DFT results

Q: What does r2SCAN+rVV10 give for the 180° domain wall on (11-20) in R3c LiNbO3 (the Y wall, at -2% biaxial strain across the polar axis)?
A: The domain wall width 2ξ from a tanh fit is 2.5 Å.

Q: What does r2SCAN+rVV10 give for the 180° domain wall on (11-20) in R3c LiTaO3 (the Y wall, at +3% biaxial strain across the polar axis)?
A: The domain wall width 2ξ from a tanh fit is 2.9 Å.